Calculated properties

When the calcium–germanium complex (Ca_Al–Ge_Al) in α-Al2O3 (charge -1, spin 1/2, about C3 symmetry, nucleus: O with 4 Al at 1.82 to 2.00 Å, 4.23 Å from the atom with the most spin, mean of 3 alike) is calculated with r2SCAN on HSE06 geometries (remark: this charge is never the stable one; in a test radical the isotropic part was over 25% off the all-electron value), the isotropic ¹⁷O hyperfine coupling a is -6.83 MHz and the axial ¹⁷O hyperfine coupling b (A∥ = a + 2b) is -0.84 MHz.

When the carbon–magnesium complex (C_O–Mg_Hf) in monoclinic HfO2 [P21/c, monoclinic] (charge 0, spin 1, on the O site with 3 Hf at a mean 2.08 Å, about C1 symmetry, nucleus: O with 1 C at 1.33 Å, 1 Mg at 2.15 Å and 2 Hf at 2.18 to 2.73 Å, 1.33 Å from the atom with the most spin) is calculated with DFT-HSE06 (remark: the ground state is unsure), the isotropic ¹⁷O hyperfine coupling a is -14.3 MHz, the axial ¹⁷O hyperfine coupling b (A∥ = a + 2b) is 12.5 MHz, the quadrupole coupling eQVzz/h of ¹⁷O is -6.02 MHz, the field-gradient asymmetry η is 0.39, the net spin on the atom (in its Voronoi cell) is 0.284 electrons and the net s spin on the atom (in its PAW sphere) is 0.005 electrons.